{"formula": "β-Si3N4(0001) with respective NH2 and NH surface densities of 6.0 and 6.0 nm⁻²", "case": "reaction Al-N-H* + AlCl3 → Al-N-AlCl2* + HCl (next cycle's ligand exchange; following N-H* + AlMe3 → N-AlMe2* + CH4 and then N-AlMe2* + NH3 → N-AlMe(NH2)* + CH4 and then N-AlMe(NH2)* + NH3 → N-Al(NH2)2* + CH4; the grafted Al is bonded to one N and two NH2 of the surface), simulation box cross-sectional area: 1.50 nm2", "xc": "r2SCAN+rVV10", "ΔE_ZPE for the forward barrier from the adsorbed state [eV]": -0.10, "ZPE contribution to the barrier height measured from the separated reactants [eV]": -0.07, "change in zero-point energy upon adsorption, before any reaction [eV]": 0.03, "ΔZPE (separated reactants → separated products) [eV]": -0.11}
{"formula": "amorphous SiO2 with 4.1 OH per nm²", "case": "reaction O-H* + O-Co(iPr-amd)* → (O)2Co* + HiPr-amd (later ligand exchange; following O-H* + Co(iPr-amd)2 → O-Co(iPr-amd)* + HiPr-amd; the grafted Co is bonded to one O of the surface; iPr-amd = N,N'-diisopropylacetamidinato), 1.45 nm² cell", "xc": "r2SCAN+rVV10", "remark": "one patch of a glass that a learned potential made; the reference surface isn't in its lowest form", "ΔZPE of the activation barrier, relative to the path's initial state [eV]": -0.06}